Calculated properties

formula	symmetry	method	average QTAIM atomic volume of C [Å3]	average QTAIM atomic volume of H [Å3]	average QTAIM atomic volume of O [Å3]	average QTAIM atomic volume of N [Å3]	average QTAIM atomic volume of S [Å3]
C6H6N2O2S	P21/c	r²SCAN+rVV10	8.6	4.9	17.6	14.6	24.1